Calculated properties

According to PBE+D3, a sheet of BiSb3Se3Te3 (Pm) (3 layers) (remark: doubtful) has an electron affinity of 4.23 eV.

At the DFT (LDA) level, the (11-20) surface of CdZnSSe (P3m1) (4.1 Å film) shows an ionization energy of 6.26 eV.